Simulation summary

At the vdW-DF2 level, Al4FeGe2Sc2 in I4/mmm shows an electronic density of states near the Fermi level (within about 0.2 eV) of 0.438 states/eV per atom.
At the r²SCAN level, FePtTaTi in F-43m shows a ΔH_f of -0.4 eV per atom.
At the PET-OMat-S (machine-learned potential) level, B8MnTi7 in Cm shows a polycrystalline shear modulus in the Voigt-Reuss-Hill approximation of 176.3 GPa, a Hill-averaged Young's modulus of 400.4 GPa, a Poisson's ratio (Voigt–Reuss–Hill average) of 0.136, a longitudinal wave speed c_L in a polycrystal of 9.332 km s⁻¹, a shear sound speed (polycrystalline) of 6.058 km s⁻¹ and an elastic Debye temperature θ_D of 909.3 K.
At the r²SCAN level, Rb2Au2HfTe4 in C2/m shows a mass density of 7.299 g/cm^3, an average distance from each atom to its closest neighbor of 3.008 Å, a lattice parameter a of 16.37 Å, a b of 4.327 Å, a c-axis length of 8.593 Å and a β (conventional cell) of 110.4 deg.